* Mo(110) (clean surface), Ti atom (bonded to 4 N, and to Mo of the surface) of intact adsorbed Ti(NMe2)4, coverage 0.89 per nm²: r2SCAN on r2SCAN+rVV10 geometries ground-state Bader charge of Ti 1.82 e, Bader charge of Ti with the core hole (hole charge included) 1.43 e, ΔN_Bader of the adsorbate (core-hole state minus ground state, overestimates charge transfer) 1.15